Computed values

HSE06 run on tantalum occupying one tungsten site in a single layer of 2H-WSe₂ in vacuum with both in-plane lattice constants expanded by 4% (remark: such sites, shapes and spins missed their lab check) finished: distance from the Ta atom to its nearest neighbour, Se (charge +1) = 2.59 Å, Bader charge of the Ta atom (charge +1) = 1.72 e, net spin moment (charge 0) = 1 μB, distance from the Ta atom to its nearest neighbour, Se (charge 0) = 2.60 Å, Bader charge of the Ta atom (charge 0) = 1.70 e, net spin moment (charge -1) = 0.0 μB